Calculated properties

LDA + Landauer transport predicts that Co at the Σ5 (310)[001] symmetric tilt grain boundary in fcc Cu (substituting for Cu, 1.24 solute atoms per nm²) (remark: the same calculation in r2SCAN missed its lab check on pure metals' clean boundaries; the functionals differ widely on the added resistance; what a magnetic solute adds depends strongly on the functional; may not be converged) has a specific resistance, ↑ spin channel only of 0.313 fΩ m² and a specific resistance, ↓ spin channel only of 0.722 fΩ m².

LDA + Landauer transport predicts that the Σ13 (431)[-111] symmetric tilt grain boundary in CsCl-type RuAl (remark: the same calculation in r2SCAN missed its lab check on pure metals' clean boundaries; its magnetic state is unsure) has a specific resistance, ↑ spin channel only of 2.10 fΩ m² and a specific resistance, ↓ spin channel only of 2.10 fΩ m².